First-principles data

1. an adlayer of AlF on Ir(111), 1.03 nm² cell: harmonic free energies on RPBE//rev-vdW-DF2 (remark: not checked against measurements; rough, and ignores reactions) equilibrium coverage (200 °C, under 10 Pa of AlF) 11.6 per nm², equilibrium coverage (300 °C, under 10 Pa of AlF) 11.6 per nm², equilibrium coverage (400 °C, under 10 Pa of AlF) 11.6 per nm²
2. isolated K⁰–Pt⁰ atom pair, lowest electronic state found, head-on collision, by centre-of-mass energy: scalar-relativistic Hartree-Fock (remark: not checked against measurements) distance of closest approach (at 300 eV) 0.854 Å, distance of closest approach (at 1000 eV) 0.623 Å, distance of closest approach (at 3000 eV) 0.4393 Å
3. amorphous mixed oxide of indium, gallium and zinc in the atomic proportions 1:4:1, Ga atom (neighbours O at 1.83, 1.85, 1.86 and 1.86 Å; nearest metal Zn at 2.77 Å; 2.6 Å from the defect) at interstitial H (charge 0; as H on metal; nearest metals Zn at 1.7 Å, Ga at 2.1 Å, Ga at 2.6 Å, Ga at 2.7 Å and Ga at 3.1 Å): HSE06 on r2SCAN geometries (remark: a learned potential made the glass; this method's Ga and In couplings were 30 to 70% too small in two measured radicals; the isotropic part lacks core polarization; this form is never the stable one in HSE06) isotropic ⁶⁹Ga hyperfine coupling -22.0 MHz, principal ⁶⁹Ga hyperfine value (smallest in size) -21.2 MHz, principal ⁶⁹Ga hyperfine value (middle in size) -22.0 MHz, principal ⁶⁹Ga hyperfine value (largest in size) -22.9 MHz
4. gas-phase reaction HfCp2Cl2 + SiH3NHSiH3 → Hf(N(SiH3)2)Cp2Cl + HCl, second reactant: a molecular model of an imide bridge; surface modeled: silicon nitride: ωB97M-V//ωB97X-D3(BJ) (remark: not checked against measurements; the saddle lies below the separated products) activation enthalpy at 298 K (from separated reactants, singlet path) 60.9 kJ/mol
5. isolated Mg⁰–Hg⁰ atom pair, lowest electronic state found, spin-unrestricted: scalar-relativistic r2SCAN net number of unpaired spins (1.3 Å apart) 2, net number of unpaired spins (1.4 Å apart) 2, net number of unpaired spins (1.5 Å apart) 2, net number of unpaired spins (1.6 Å apart) 0.00, net number of unpaired spins (1.8 Å apart) 0.00, net number of unpaired spins (2 Å apart) 0.00
6. low-density non-crystalline InGaZnO4 (mass density 5.53 g/cm³), O atom (bonded to 2 In and 1 Ga; 3.90 Å from the defect) at interstitial H (charge -1; as H on metal; nearest metals Zn at 1.7 Å, In at 1.9 Å, Zn at 3.0 Å, Ga at 3.3 Å and Ga at 3.5 Å): DFT (r2SCAN) (remark: such values missed their lab check; a learned potential made the glass; usually not the lowest form at this charge) quadrupole coupling C_Q of ¹⁷O 5.08 MHz, field-gradient asymmetry η 0.23
7. C2H5(ads) → CH3CH(ads) + H(ads) on Si-terminated Mo3Si(110): RPBE//rev-vdW-DF2 (remark: not checked against measurements) reaction energy (each species adsorbed separately) 0.85 eV
8. HfZrO4 (Pc), La on Hf's site, polar orthorhombic phase, Hf and Zr in alternate (001) planes, charge 0, spin 1/2, about C1 symmetry, nucleus: Hf with 7 O at 2.02 to 2.23 Å, 2.2 Å from the atom with the most spin: hybrid DFT (HSE06) (remark: a lower, rearranged state exists; the defect's images may have set the spin's place) net spin on the atom (in its Voronoi cell) -0.018 electrons, net s spin on the atom (in its PAW sphere) -0.001 electrons, net p spin on the atom (in its PAW sphere) -0.001 electrons, net d spin on the atom (in its PAW sphere) -0.018 electrons
9. transition state of the gas-phase abstraction Ni(tmeda)Cl2 + OH → Ni(CH3N(CH3)CH2CHN(CH3)CH3)Cl2 + H2O, doublet path; tmeda: tetramethylethylenediamine: ωB97X-D3(BJ) (remark: spin-contaminated) C-H distance (breaking bond) 1.24 Å, C-H Mayer bond order (breaking bond) 0.65, O-H distance (forming bond) 1.41 Å, O-H Mayer bond order (forming bond) 0.32
10. gaseous dimethylzinc (ZnMe2), Zn atom (bonded to 2 C), isolated molecule: PBEsol ΔSCF on r2SCAN+rVV10 geometries (remark: its lab check passed, but lacked some of these elements; its calibration, in a metal, may not carry over) core-level Zn 2p3/2 binding energy (from the vacuum level, calibrated to one measured line) 1028.66 eV
11. thermal ALD of Rh on Rh(111) from Rh(hfac)(CO)2, then HI, then H2, doses: 10 Pa for 2 s then 100 Pa for 10 s then 100 Pa for 10 s, with 5 s purges, hfac: hexafluoroacetylacetonate: a mean-field microkinetic model on RPBE//rev-vdW-DF2 (worse than guessing on published processes) (remark: this model missed its lab check; the model has no sink for the precursor's carbon, so any that stays limits growth; no growth of Rh, with solid C favoured; that may be false, as this functional puts deposition too far uphill; not yet steady) net Rh growth per cycle (200 °C) 0.017 atoms/nm²
12. gas-phase dissociation Ti(vinyl)Cl3⁺ (rearranged) → Ti(vinyl)Cl2 + Cl⁺: ωB97M-V//ωB97X-D3(BJ) (remark: not checked against measurements; unsure, as CCSD(T) disagrees) dissociation energy at 0 K 8.02 eV